## amorphous InGaZnO4 of low density (5.24 g/cm³), O atom (bonded to 1 In and 2 Zn at 1.89 to 2.03 Å), defect-free, quenched sample 7
LAK on r2SCAN geometries results
remark: such values missed their lab check; a learned potential made the glass; the sign means little, as η is near 1
nuclear quadrupole coupling constant C_Q of ¹⁷O: -3.00 MHz

## amorphous In-Ga-Zn oxide (In:Ga:Zn = 2:1:1), O atom (bonded to 2 In and 2 Zn; 2.83 Å from the defect) at interstitial H (charge +1; as a hydroxyl; nearest metals Zn at 2.5 Å, In at 2.5 Å, In at 2.6 Å, Ga at 2.7 Å and In at 3.1 Å)
LAK on r2SCAN geometries results
remark: such values missed their lab check; a learned potential made the glass
nuclear quadrupole coupling constant C_Q of ¹⁷O: -2.26 MHz

## a-InGaZnO (In:Ga:Zn = 2:1:2), O atom (bonded to 1 In, 1 Ga and 2 Zn; 3.85 Å from the defect) at interstitial H (charge -1; as a hydroxyl; nearest metals Zn at 2.6 Å, In at 2.7 Å, In at 2.7 Å, In at 2.8 Å and Zn at 3.0 Å)
r²SCAN results
remark: such values missed their lab check; a learned potential made the glass; metals trap two of the electrons, and in HSE06 such forms are almost never as stable as charge +1; includes a lasting rearrangement of the glass
nuclear quadrupole coupling constant C_Q of ¹⁷O: -2.37 MHz
EFG asymmetry parameter η: 0.86

## a-InGaZnO (In:Ga:Zn = 3:1:2), O atom (bonded to 2 Ga and 1 Zn; 2.56 Å from the defect) at an O vacancy holding two H (charge 0; as two H on metals; the missing O was bonded to 2 In and 1 Ga; nearest metals In at 1.8 Å, Ga at 2.1 Å, In at 2.4 Å, Ga at 3.1 Å and Zn at 3.4 Å)
r²SCAN results
remark: such values missed their lab check; a learned potential made the glass; includes a lasting rearrangement of the glass
nuclear quadrupole coupling constant C_Q of ¹⁷O: 5.63 MHz
EFG asymmetry parameter η: 0.25

## a-InGaZnO (In:Ga:Zn = 1:3:6), O atom (bonded to 1 In, 2 Ga and 1 Zn; 2.43 Å from the defect) at an O vacancy (charge 0; the missing O was bonded to 2 In, 1 Ga and 1 Zn; nearest metals Zn at 1.8 Å, In at 1.8 Å, Ga at 2.3 Å, In at 2.6 Å and Zn at 3.3 Å)
LAK on r2SCAN geometries results
remark: such values missed their lab check; a learned potential made the glass; it may ionize in a larger cell
nuclear quadrupole coupling constant C_Q of ¹⁷O: -2.67 MHz